Simulation summary

Task: estimate the r²SCAN+D4 result for monoclinic S₅O₈Cl₆ in C2.
Answer: density 2.14 g/cm^3